Calculated properties

HSE06-D3(BJ)//r2SCAN+rVV10 gives the reaction O-H* + AsCl3 → O-AsCl2* + HCl (first ligand exchange) on hydroxylated α-Al2O3(0001), with 15.3 bridging OH per nm² (1.37 nm² cell) (remark: r2SCAN+rVV10 missed its lab check on barriers) an Ea (from the adsorbed state) of 0.42 eV, a ΔETS (vs. separated reactants) of -0.53 eV, a reverse activation energy relative to the adsorbed products of 0.51 eV and an overall kinetic barrier (largest E_later − E_earlier over all pairs of states, counting desorption) of 0.55 eV.